Computed values

1. Pt4Zn2SiGe in Pm, No. 6: MACE-MPA-0 (machine-learned potential) mixing enthalpy with respect to P21/m Pt2ZnSi and P21/m Pt2ZnGe 9.185 meV atom⁻¹